Computed values

r²SCAN predicts that the (131) surface of MgZr3PdPt2Al2 (space group Amm2) (ending in PdAl over Zr) has a work function of 4.25 eV.
r²SCAN gives a (110) slab of Ti₁₃S₂₄ (space group P1̄) (outermost layer Ti, subsurface 12 S) a work function of 4.56 eV.
r²SCAN predicts that a (101̄0) slab of LaNiZn (space group P6̄2m) (outermost layer a half layer of Zn, subsurface Ni) has a work function of 3.42 eV.
r²SCAN predicts that the (10-10) surface of Ti2Sn (space group P63/mmc) (ending in half a plane of Ti over TiSn) has a work function of 3.83 eV.